First-principles data

## hexagonal MoBe2 (space group P63/mmc)
r2SCAN results
density: 6.09 g/cm³
signed distance to the hull of all other phases (positive above): -108 meV per atom
cohesive energy of the solid: 4.74 eV per atom
density of states at the Fermi level: 0.21 per eV per atom

## cubic CsAg (space group Fm-3m)
r2SCAN+rVV10 results
density: 3.87 g/cm³
signed distance to the hull of all other phases (positive above): 238 meV per atom
cohesive energy of the solid: 1.74 eV per atom

## rhombohedral NaInSe2 (space group R-3m)
r2SCAN+rVV10 results
density: 5.19 g/cm³
signed distance to the hull of all other phases (positive above): -63 meV per atom
cohesive energy of the solid: 3.31 eV per atom

## dehydroxylated pyrophyllite (Al2Si4O11) (space group P-1)
r2SCAN+D4 results
density: 2.61 g/cm³
signed distance to the hull of all other phases (positive above): 52 meV per atom

## enargite-type Cu3PSe4
r2SCAN results
density: 5.47 g/cm³
signed distance to the hull of all other phases (positive above): -18 meV per atom
cohesive energy of the solid: 3.35 eV per atom

## SrPtO3 (space group R-3)
r2SCAN results
density: 7.80 g/cm³
signed distance to the hull of all other phases (positive above): 113 meV per atom
cohesive energy of the solid: 4.82 eV per atom

## monoclinic Ni12Sb3As2 (space group P2/m)
r2SCAN+rVV10 results
density: 9.26 g/cm³
signed distance to the hull of all other phases (positive above): 28 meV per atom
cohesive energy of the solid: 4.48 eV per atom
density of states at the Fermi level: 0.58 per eV per atom

## tetragonal Ti2CuHg (space group P4/nmm)
r2SCAN results
density: 9.08 g/cm³
signed distance to the hull of all other phases (positive above): 36 meV per atom
cohesive energy of the solid: 3.53 eV per atom
density of states at the Fermi level: 0.47 per eV per atom

## Ir7PtBe2Ga6 (space group P4mm)
r2SCAN results
density: 15.57 g/cm³
cohesive energy of the solid: 5.51 eV per atom
density of states at the Fermi level: 0.185 per eV per atom

## tetragonal K3LiNb4O12 (space group P4mm)
r2SCAN results
density: 4.42 g/cm³
signed distance to the hull of all other phases (positive above): 20 meV per atom
cohesive energy of the solid: 5.96 eV per atom

## Zn12AuHf11O36 (space group P1)
HSE06 results
density: 8.42 g/cm³
signed distance to the hull of all other phases (positive above): 103 meV per atom

## orthorhombic Pt5Zn2 (space group Ibam)
r2SCAN results
density: 17.33 g/cm³
cohesive energy of the solid: 4.75 eV per atom
density of states at the Fermi level: 0.628 per eV per atom

## trigonal Sb25Te12 (space group P-3m1)
r2SCAN+D4 results
density: 6.48 g/cm³
signed distance to the hull of all other phases (positive above): 30 meV per atom
density of states at the Fermi level: 0.26 per eV per atom

## monoclinic LaAuN2 (space group P2/m)
r2SCAN results
density: 8.79 g/cm³
signed distance to the hull of all other phases (positive above): 362 meV per atom
cohesive energy of the solid: 4.66 eV per atom
density of states at the Fermi level: 0.12 per eV per atom

## hexagonal Pd6Zn2Si (space group P-62m)
r2SCAN results
density: 10.29 g/cm³
signed distance to the hull of all other phases (positive above): 41 meV per atom
cohesive energy of the solid: 4.10 eV per atom
density of states at the Fermi level: 0.36 per eV per atom

## rhombohedral Na2NbSbO6 (space group R-3)
r2SCAN results
density: 5.08 g/cm³
signed distance to the hull of all other phases (positive above): 16 meV per atom
cohesive energy of the solid: 5.07 eV per atom

## monoclinic Rh5Bi8 (space group C2/m)
r2SCAN+rVV10 results
density: 11.91 g/cm³
signed distance to the hull of all other phases (positive above): 42 meV per atom
cohesive energy of the solid: 3.99 eV per atom
density of states at the Fermi level: 0.49 per eV per atom

## PdMo13S26 (space group P-1)
HSE06+D3 results
density: 5.31 g/cm³
signed distance to the hull of all other phases (positive above): 34 meV per atom

## rhombohedral Fe3Ni2Al5 (space group R-3m)
r2SCAN results
density: 5.87 g/cm³
signed distance to the hull of all other phases (positive above): 53 meV per atom
cohesive energy of the solid: 4.51 eV per atom
density of states at the Fermi level: 0.46 per eV per atom

## hexagonal WRu7 (space group P-6m2)
r2SCAN results
density: 13.43 g/cm³
signed distance to the hull of all other phases (positive above): -5 meV per atom
cohesive energy of the solid: 6.54 eV per atom
density of states at the Fermi level: 0.76 per eV per atom

## monoclinic Co2Ni3Pt9 (space group P2/m)
r2SCAN results
density: 17.41 g/cm³
signed distance to the hull of all other phases (positive above): 30 meV per atom
cohesive energy of the solid: 5.43 eV per atom
density of states at the Fermi level: 0.75 per eV per atom

## cubic Sr3CaO4 (space group Pm-3m)
r2SCAN+rVV10 results
density: 4.69 g/cm³
signed distance to the hull of all other phases (positive above): 38 meV per atom
cohesive energy of the solid: 5.48 eV per atom

## orthorhombic GaTi2Sn8TaO16 (space group C222)
r2SCAN+U results
density: 5.89 g/cm³

## TlAgI2 (space group I4/mcm)
r2SCAN+rVV10 results
density: 7.14 g/cm³
cohesive energy of the solid: 2.62 eV per atom

## rhombohedral Ba6SrO7 (space group R-3)
r2SCAN results
density: 5.87 g/cm³
signed distance to the hull of all other phases (positive above): 10 meV per atom
cohesive energy of the solid: 5.20 eV per atom

## monoclinic Ca2GaSbO6 (space group P21/c)
r2SCAN+rVV10 results
density: 5.38 g/cm³
signed distance to the hull of all other phases (positive above): -16 meV per atom
cohesive energy of the solid: 5.30 eV per atom

## Nb3Au (space group P4/nmm)
r2SCAN results
density: 11.06 g/cm³
signed distance to the hull of all other phases (positive above): 22 meV per atom
cohesive energy of the solid: 5.79 eV per atom
density of states at the Fermi level: 0.81 per eV per atom

## monoclinic Rb3W2O8 (space group C2/c)
r2SCAN results
density: 4.81 g/cm³
signed distance to the hull of all other phases (positive above): 100 meV per atom
cohesive energy of the solid: 5.33 eV per atom

## monoclinic La5BiTi6Sb6O36 (space group C2)
HSE06 results
density: 5.71 g/cm³
signed distance to the hull of all other phases (positive above): 4 meV per atom

## tetragonal CdBeTe2 (space group P41212)
r2SCAN+rVV10 results
density: 5.39 g/cm³
signed distance to the hull of all other phases (positive above): 83 meV per atom
cohesive energy of the solid: 2.96 eV per atom

## rhombohedral Ca3Ni2 (space group R-3)
r2SCAN results
density: 3.21 g/cm³
cohesive energy of the solid: 3.13 eV per atom
density of states at the Fermi level: 0.47 per eV per atom

## orthorhombic Sr2CuH5 (space group Ama2)
r2SCAN+rVV10 results
density: 3.75 g/cm³
cohesive energy of the solid: 3.00 eV per atom